formula  symmetry  functional  cell volume per atom [Å³/atom]
BaLaNO  Pca2₁  HSE06  24
TaTiWMo₅  P4₂/mmc  r2SCAN  16
Sc₃PdAg₂  P4/mmm  r2SCAN  19
TaRuRhGe  I-4m2  PBEsol  15